Calculated properties

indium gallium zinc oxide (space group No. 10), Ga-site Os, Ga and Zn ordered in rows, charge +3, spin 1, about Cs symmetry, nucleus: O with 1 Os at 1.89 Å and 3 In at 2.30 to 2.39 Å, 1.89 Å from the atom with the most spin by r2SCAN on HSE06 geometries -> ¹⁷O C_Q -3.60 MHz, spin-up minus spin-down electron count in the atom's Voronoi cell 0.179 electrons